First-principles data

1. rutile-type TiO$_2$–SnO$_2$ superlattice with (001) interfaces, period of 7 + 1 cation planes, relaxed to zero stress: DFT-LDA (remark: not checked against measurements) energy relative to 0.875 rutile TiO2 + 0.125 rutile SnO2 39.7 meV per formula unit